atomic F adsorbed on bare TiN(111), ending in Ti, θ = 1.08 nm⁻² by r2SCAN+rVV10 (remark: the slab's magnetism is unchecked; the slab's magnetism is probably much exaggerated) → shortest bond from adsorbate F to surface Ti 2.12 Å
180° domain wall parallel to (10-10) in Al0.926Mg0.037Zr0.037N (wurtzite, P6_3mc), zigzag inversion domain wall IDB*, one random distribution of the alloying elements, 216 sites in the model by PBEsol on r2SCAN+rVV10 geometries (remark: not checked against measurements) → wall energy 222 mJ/m², mean barrier for the wall to move one step, held flat 439 mJ/m²
nitrogen incorporated in place of oxygen in an amorphous oxide of In, Ga and Zn in the atomic ratio 2:3:1, O site, original bond lengths Ga–O 1.91 Å, Zn–O 1.95 and 1.98 Å, In–O 2.20 Å, E_F at the CBM, referenced to ½N2 and ½O2 by DD-PBE0 (remark: a learned potential made the glass; not checked against measurements, and a related check on crystals missed; one site in one model) → formation energy (charge -1) 2.89 eV
cobalt (Co) in No. 194, edge dislocation with b = 1/3⟨11-20⟩ and a prismatic glide plane, slip vector 1/3⟨11-20⟩, slip plane (1-100), line sense [0001], supercell with a ±b pair spaced 20 Å apart by RPBE (remark: not checked against measurements; includes a splitting whose width the cell sets) → core energy (core radius b) 0.314 eV/Å
BMe3 adsorbed on bare NiAl(110), coverage 1.08 per nm², intact by r2SCAN+rVV10 → net Bader charge on the adsorbate -0.06 e, work function change on adsorption -0.19 eV
amorphous InGaZnO4 of low density (5.24 g/cm³), O atom (bonded to 1 Ga and 3 Zn at 1.84 to 2.03 Å), defect-free, quenched sample 5 by HSE06 on r2SCAN geometries (remark: such values missed their lab check; a learned potential made the glass) → quadrupole coupling C_Q of ¹⁷O 2.38 MHz
the fourth transition state in the aqueous oxidation of the Ga-P bond of Ga(OH)2(H2O)-PH2 (a cluster model of GaP) by H2O2 with H3O⁺, 3 further explicit waters, etchant at 1 mol/L, its parts already together, multistep oxidation; at this point: 2 H transfers by B3LYP-D4/C-PCM → Ga-P distance (bond to the leaving group) 2.377 Å, magnitude of the imaginary frequency 382 cm-1
freestanding anatase-phase (I41/amd) TiO2 nanosheet with (101) faces and 4 cation layers, biaxially strained by -2%, no adsorbates by r2SCAN+rVV10 (remark: not checked against measurements; the k-mesh can miss a band edge) → ionisation energy (mean of both faces) 7.70 eV, electron affinity (mean of both faces) 4.84 eV, computed band gap (counting any surface states) 2.9 eV
rhodium (Rh), substitutional Nb dopant (NbRh) by r²SCAN (remark: the same calculation in PBEsol missed its lab check) → relaxation volume 3.5 Å³, slope of the formation energy with tensile biaxial strain in the (111) plane -91 meV/%, slope of the formation energy with tensile strain under uniaxial stress along [100] -24 meV/%
reaction SiOBr2(g) + e⁻ → SiBr2⁺(g) + O⁻(g) + e⁻ by CCSD(T)//ωB97X-D3(BJ) (remark: not checked against measurements) → thermochemical threshold energy at 0 K 13.33 eV
H interstitial in amorphous Ga-Zn-O (Ga:Zn = 1:2), sample #7 (156 atoms), Fermi level at the CBM, relative to ½H2 by HISS (remark: a learned potential made the glass; not checked against measurements; includes a lasting rearrangement of the glass) → formation energy at the most stable site (charge -1, as a hydroxyl beside two trapped electrons) -0.14 eV
an extra Re atom in amorphous WN, relaxed from the largest voids, mean over sites by r²SCAN (remark: a learned potential made the glass) → Bader charge of Re (at rest) 0.79 e, Bader volume of Re (at rest) 14.6 Å³, magnetic moment of Re (at rest) 0.0 μB, distance from Re to its nearest atom (at rest) 2.03 Å
diamond cubic Si in Fd-3m, interstitial Y, charge +1, spin 1, about C3v symmetry, nucleus: Si with 4 Si at 2.31 to 2.35 Å, 4.87 Å from the atom with the most spin, mean of 3 alike by HSE06 (remark: the ground state is unsure; the isotropic part lacks core polarization) → isotropic ²⁹Si hyperfine coupling a -8.21 MHz, axial ²⁹Si hyperfine coupling b (A∥ = a + 2b) 0.16 MHz
molybdenum (Mo) in No. 229, W replacing Mo at the coherent twin interface with (112) twin plane by RPBE on r2SCAN geometries (remark: not checked against measurements) → segregation energy (on the site nearest the fault plane, negative if bound) 0.008 eV
Mo3Si in Pm-3n, H trapped at a vacancy of Mo, H next to 3 Mo and 1 Si by RPBE on rescaled r2SCAN geometries (remark: not checked against measurements) → binding energy of interstitial H to the vacancy (positive if they attract, without zero-point energy) 0.98 eV, binding energy of interstitial H to the vacancy (positive if they attract, with zero-point energy from r2SCAN) 1.04 eV
β-Si3N4(10-10) with 4.5 NH2 and 4.5 NH per nm² and atomic O adsorbed, θ = 0.76 nm⁻² by r2SCAN+rVV10 (remark: not checked against measurements; at best metastable, as a reacted form is lower in r2SCAN+rVV10; a bond of the surface opens) → adsorption energy (negative if bound) -2.85 eV, adsorption energy (against half a free O2 molecule) -0.02 eV
Si(nPr)Cl3 adsorbed on amorphous SiO2 with 4.1 F per nm², molecular adsorption, coverage 0.69 nm⁻² by r2SCAN+rVV10 (remark: one small patch, and a learned potential made the glass; the surface is metastable, as it has a lower form) → net Bader charge on the adsorbate 0.03 e, vacuum level shift on adsorption 0.10 eV
monoclinic zirconia in No. 14, native O interstitial (O_{i}), charge +1, spin 1/2, about C1 symmetry, nucleus: Zr with 8 O at 2.05 to 2.79 Å, 2.79 Å from the atom with the most spin by HSE06 (remark: this charge is never the stable one; the isotropic part is numerically unsure by about 3 MHz; the isotropic part lacks core polarization) → isotropic ⁹¹Zr hyperfine coupling a -4.29 MHz
the reaction SiCl2I2* → SiCl2I* + I* on Si-terminated NiSi2(111) by harmonic transition-state theory on RPBE//rev-vdW-DF2 (remark: the reactant is unbound in this method, so this means little) → log10 of the forward rate constant in s⁻¹ (200 °C) 6.3, log10 of the forward rate constant in s⁻¹ (300 °C) 7.4, log10 of the forward rate constant in s⁻¹ (400 °C) 8.2
cleavage of the Ge–Ge bond in GeH2(GeH3)-GeH3 (Ge cluster model) by F⁻ in aqueous solution, 3 extra explicit H2O, [etchant] = 1 M, direct route, no adduct by DLPNO-CCSD(T)/CBS//B3LYP-D4 plus ωB97M-V/SMD solvation (remark: this method missed its lab check; the change with temperature is unreliable; ωB97M-V's barriers for Ge and SiGe are far above those from measured etch rates) → log10 of the Eyring rate per bond in s⁻¹ (80 °C, 1 mol/L of etchant) -15.0
Al(CH3CH(CH2)CH3)3F adsorbed on Al/Ir-terminated IrAl(110) by RPBE//rev-vdW-DF2 (remark: the same calculation in rev-vdW-DF2 missed its lab check; a bond is so stretched that an adsorbate may be little more than its pieces) → formation energy (against Al(s), CH4(g), HF(g) and H2(g)) 8.82 eV
bare α-Al2O3(0001), ordered monolayer of the phosphonic acid C12H11O3P (R-PO(OH)2 → RPO3H* + H*, R = biphenyl-4-yl, H* on a surface anion), 5.11 molecules per nm², 2 per cell by rev-vdW-DF2 (remark: this kind of calculation missed its lab check; such changes were mostly too negative; protons moved, so the layer isn't quite the equation's product; includes a rearrangement of the surface) → change in work function on coating (the step in the vacuum level, with no band bending) -0.26 eV
O vacancy binding two H atoms in amorphous In-Ga-Zn-O (In:Ga:Zn = 2:1:2), averaged over sites by HSE06 (relaxed in HSE06) (remark: a learned potential made the glass; not checked against measurements) → reaction energy per H of filling the vacancy from H2 gas (negative if favourable) (charge 0 when empty and 0 when filled, Fermi level at the conduction band minimum) 0.17 eV, reaction energy per H of filling the vacancy from H2 gas (negative if favourable) (charge +2 when empty and 0 when filled, Fermi level at the conduction band minimum) 0.17 eV
SiF3* decomposition to SiF2* + F* on the Si termination of C49-TiSi2(021) in the a < c < b cell setting by harmonic transition-state theory on rev-vdW-DF2 (remark: this method missed its lab check on barriers) → log10 of the forward rate constant in s⁻¹ (200 °C) 4.9, log10 of the forward rate constant in s⁻¹ (300 °C) 6.2, log10 of the forward rate constant in s⁻¹ (400 °C) 7.2, log10 of the backward rate constant in s⁻¹ (300 °C, per site at unit coverages) 7.6